| crystal | functional | result |
|---|---|---|
| α-Pt2Si(112)/monoclinic Cu2SiSe3(010) interface | r2SCAN+rVV10 | shortest distance across 2.35 Å; interface dipole 0.631 eV |
| R-3m Bi(0001) on P63/mmc K3Sb(0001) | r2SCAN+rVV10 | shortest distance across 3.45 Å; interface dipole 1.86 eV |
| cubic TaN(100)/α-Mg3Sb2(0001) interface, coincidence cell 2 | r2SCAN+rVV10 | shortest distance across 2.08 Å; interface dipole 0.0499 eV |
| hexagonal Ti(0001)/corundum-type Mg4Nb2O9(0001) interface | r2SCAN+rVV10 | shortest distance across 1.97 Å; interface dipole 3.02 eV |
| WC-type MoP(10-10)/tetragonal ZnF2(110) interface | r2SCAN+rVV10 | shortest distance across 1.88 Å; interface dipole -0.219 eV |
| cubic Ca(110)/rhombohedral BiAlO3(11-20) interface | r2SCAN+rVV10 | shortest distance across 2.17 Å |
| tetragonal Ni3P(100)/TiO2(100) [P42/mnm] interface, coincidence cell 2 | r2SCAN+rVV10 | shortest distance across 1.82 Å; interface dipole -0.693 eV |
| CsCl-type HoHg(110)/cubic Tm2O3(110) interface | r2SCAN+rVV10 | shortest distance across 2.19 Å; interface dipole 2.55 eV |
| tetragonal BiOCl(001)/cubic Si(100) interface, coincidence cell 2 | r2SCAN+rVV10 | shortest distance across 2.37 Å; interface dipole -0.161 eV |
| tetragonal PdHg(101)/orthorhombic RuSb2(010) interface | r2SCAN+rVV10 | shortest distance across 2.71 Å; interface dipole 0.0368 eV |
| hexagonal ZrNi3(10-10)/tetragonal AgLaOS(103) interface | r2SCAN+rVV10 | shortest distance across 2.04 Å; interface dipole 0.200 eV |
| fcc Au(111)/c-BN(110) interface | r2SCAN+rVV10 | shortest distance across 2.78 Å; interface dipole 0.869 eV |
| fcc Cu(100)/orthorhombic Cd2GeAs4(100) interface, coincidence cell 3 | r2SCAN+rVV10 | shortest distance across 2.30 Å; interface dipole -0.233 eV |
| cubic NiAl(110)/enargite-type Cu3PSe4(010) interface | r2SCAN+rVV10 | shortest distance across 2.36 Å; interface dipole 0.119 eV |
| orthorhombic HfSi(110)/hexagonal MoTe2(0001) interface | r2SCAN+rVV10 | shortest distance across 2.88 Å; interface dipole -0.399 eV |
| δ-NbN(100)/orthorhombic AlGaN2(010) [wurtzite (10-10)] interface | r2SCAN+rVV10 | shortest distance across 1.94 Å; interface dipole -1.21 eV |